Calculated properties

r2SCAN predicts that the (101) surface of La2Ni3Ge5 (Ibam) (no spin) has a surface formation energy of 1.1 J/m2.

r2SCAN predicts that ordered Ge<sub>0.125</sub>Si<sub>0.875</sub>C (P3m1, #156) has a net magnetization of 0.0 μB per atom.

r2SCAN gives cubic titanium monocarbide(100) (slab: large) a r²SCAN adsorption energy of H of -0.52 eV.

r2SCAN predicts that Ba2BiAlO6 (P-3m1) has a cell volume per atom of 14 Å^3/atom.

r2SCAN gives WSn<sub>4</sub>Ti<sub>15</sub>O<sub>40</sub>(10-1) (P1, #1) a surface formation energy of 1.1 J/m2.

HSE06 gives Zn2(NH2)F3 (Pmn21) a cell volume per atom of 12 Å^3/atom.

r2SCAN gives ordered Ta<sub>1.5</sub>Nb<sub>1.5</sub>Sb (P4mm, #99) a calculated energy band gap of 0.0 eV.

r2SCAN+rVV10 predicts that InZnSb<sub>2</sub>Se<sub>4</sub>S<sub>2</sub>(001) (P2<sub>1</sub>/m, #11) has a surface formation energy of 0.1 J/m2.